First-principles data

compound	space group	functional	magnetic moment per atom [Bohr magnetons per atom]
orthorhombic SrNiIr	Imma, No. 74	DFT-r2SCAN	0.1
rhombohedral GaSiTe	R-3m, No. 166	r2SCAN+D4	0.0
orthorhombic CuAu4Ga	Cmmm, No. 65	DFT-r2SCAN	0.0
Sb2S	P-3m1	r2SCAN+D4	0.0
monoclinic Mg2SnGeN4	Pc, No. 7	r2SCAN+rVV10	0.0
tetragonal KSrBi2O6	I-42m, No. 121	DFT-r2SCAN	0.0
tetragonal Cu8Be15Ga8BTe32	P-4, No. 81	HSEsol	0.0
cubic PaCo3	Pm-3m, No. 221	DFT-r2SCAN	0.4
rhombohedral Ba15PbZr4Ti12O48	R3m, No. 160	DFT-HSE06	0.0
YbPd3B	Pm-3m	r2SCAN+rVV10	0.0
monoclinic Rh4GeAs3	Pm, No. 6	DFT-r2SCAN	0.0
Ti4CO	R-3m	DFT-r2SCAN	0.0